Simulation summary

FeCoGe4(111) slab (space group Cmmm), terminated by 2 Ge, with FeCo beneath / DFT-r2SCAN / magnetic moment within the atomic spheres of the uppermost Co atoms: 0.14 μB / magnetic moment within the atomic spheres of the uppermost Fe atoms: 1.56 μB
Cu2ZnSiS4 (space group Pc), N on S's site, site 2a at 0.16 0.17 0.5 / DD-RSH-CAM (remark: further charges may be stable) / (0/−1) charge transition level above the VBM: 1.48 eV / (0/−1) charge transition level below the CBM: 2.25 eV
NiCoCr4S8(310) slab (space group F-43m), terminated by half a plane of Cr2S4, with 2 S beneath / DFT-r2SCAN / vertical relaxation of surface sulfur (negative towards the centre of the slab): 0.12 Å / vertical relaxation of surface chromium (negative towards the centre of the slab): -0.59 Å
CsCl-type TbZn(111) slab, terminated by half a plane of Zn, with Tb beneath / DFT-r2SCAN / workfunction: 3.20 eV
WO3 (space group Pbcn), interstitial hydrogen, at the defect's most favorable μ limit / r²SCAN with HSE06 band edges / formation energy with the Fermi level at midgap: -1.04 eV
kotulskite (PdTe), Cu at infinite dilution / DFT-r2SCAN (remark: it replaces Pd) / dissolution enthalpy under solute-saturated conditions: 0.17 eV / volume difference relative to the pure host: -1.6 Å³ per solute atom
Zr6CoGa2(10-10) slab (space group P-62m), Zr-terminated, with Ga beneath / DFT-r2SCAN / workfunction: 3.74 eV
4H-SiC, gallium–titanium defect pair (Ga_Si–Ti_Si) / DFT-HSE06 / association energy (energy cost of separating the pair) for (Ga_Si–Ti_Si)^{0} from Ga_Si^{0} + Ti_Si^{0}: 0.03 eV / association energy (energy cost of separating the pair) for (Ga_Si–Ti_Si)^{-1} from Ga_Si^{-1} + Ti_Si^{0}: 0.07 eV
pre-perovskite PbTiO3 (space group I4/m), bismuth dopant on a lead site / r²SCAN with HSE06 band edges (remark: further charges may be stable) / ZPL (h⁺ capture at q = 0): 3.34 eV / Franck–Condon relaxation energy on hole trapping by the 0 charge state: 0.70 eV / mean phonon energy ħω for hole capture at q = 0: 75 meV / lower bound on the Huang–Rhys factor S for hole capture in charge state 0: 9.4 / classical hole capture barrier (q = 0): 2.47 eV / emission maximum assuming radiative hole capture by a center of charge 0: 2.63 eV
Tl3PO4(13-40) slab (space group P63), terminated by half a plane of Tl2O2, with 2 Tl, PO, 2 O, half a plane of Tl2O2 and 2 Tl beneath / DFT-r2SCAN / average surface stress (fxx + fyy)/2 (positive in tension): 0.2 N/m
Sr3VTiO7 (space group I4/mmm), random mixed crystal / r²SCAN+U / average magnitude of the local V spin moment (atomic spheres): 0.75 μB
CuAu-ordered GaAlAs2 (space group P-4m2), Ga vacancy / r²SCAN with HSE06 band edges (remark: further charges may be stable) / number of unpaired electrons in the +1 charge state: 0.00 / number of unpaired electrons in the -1 charge state: 2 / number of unpaired electrons in the -2 charge state: 1 / number of unpaired electrons in the -3 charge state: 0.00
Mo0.938Cr0.062Te2 (space group P63/mmc), random alloy / r²SCAN+rVV10 / mixing energy per atom (ΔE_mix): 9.2 meV/atom / ΔH_mix/[x(1 − x)]: 0.472 eV per shared site / net spin moment ms: 0.00 Bohr magnetons per atom / D_calc: 7.50 g/cc / departure of the cell volume from Vegard's law (positive if larger): 0.0 %
NASICON-type CaTi4(PO4)6(0001) slab, Ti-terminated, with 3 O beneath, from the bulk band edges / DFT-HSE06 / electron affinity: 5.15 eV
La2W3O12(11-1) slab (space group C2/c), terminated by half a plane of O, with O, O, WO, half a plane of O and La beneath, from the bulk band edges / DFT-HSE06 / ionisation energy: 9.56 eV
ZnB9N(0001) slab (space group R-3m), Zn-terminated, with 3 B beneath / DFT-r2SCAN / surface energy: 2.47 J/m²